{"formula": "VRh3Ga2", "sg": "P4/mmm", "xc": "mBEEF", "DOS within ~0.4 eV of E_F [states/eV per atom]": 0.536}